Simulation summary

[r2SCAN] cubic NiP2 in Pa-3, (100) slab, spin-restricted: surface energy σ = 1.14 J m-2
[Meep, on r²SCAN+U with the gap of HSE06] monoclinic NaV3O7 in C2: polarization extinction ratio (PER) of the wire grid at 193 nm = 34.1 dB, TM transmittance of the wire-grid polarizer at 193 nm = 29 %
[PBEsol] tetragonal VPd6Al in P4/mmm: crystal density = 10.52 g/cm³, energy relative to competing phases = -3 meV per atom, total density of states (TDOS) at E_F = 0.51 per eV per atom
[r2SCAN] Y2Ge2O7 in P43212: crystal density = 5.01 g/cm³, energy relative to competing phases = 8 meV per atom, cohesive energy E_c = 6.11 eV per atom